First-principles data

MgCoO2 (R-3m, No. 166), 8 GPa by GGA-PBEsol → lattice parameter along the a axis 2.899 angstrom, length of lattice vector c 14.53 angstrom, calculated density 5.427 g/cm^3, mean nearest-neighbour distance 2.054 angstrom, shortest Mg–X distance (X in the first shell) 2.043 angstrom, longest Mg bond length in the first coordination shell 2.043 angstrom
Cd2SnMgS4 (Pmm2, No. 25) by GGA-PBEsol → calculated E_g (direct) 1.638 eV
SiGe5N8 (Pm, No. 6), +0.75% [001] uniaxial strain by GGA-PBEsol (remark: without LO-TO splitting) → highest-frequency Γ mode without LO–TO splitting 931 cm^-1
Li3NiB3O7 (P-1, No. 2) by r²SCAN → largest on-site spin moment 1.690 Bohr magnetons
cubic aluminum antimonide by PBE+D3(BJ) → total (electronic + ionic) dielectric constant 12.9 [observed: static permittivity = 11 (300 K)]
HfNi6Al (P4/mmm, No. 123) by MACE-MPA-0 (machine-learned potential) (remark: without LO-TO splitting) → highest-frequency Γ mode without LO–TO splitting 288 cm^-1
HfZr2Se6 (Immm, No. 71) by MACE-MPA-0 (machine-learned potential) → mean atomic volume 23.3 Å3/atom
PdNi3 (C2/m), +2.4% uniaxial strain along [001], other dimensions held by GGA-PBE → mean nearest-neighbour distance 2.519 angstrom, shortest Pd–X distance (X in the first shell) 2.565 angstrom, longest Pd bond length in the first coordination shell 2.749 angstrom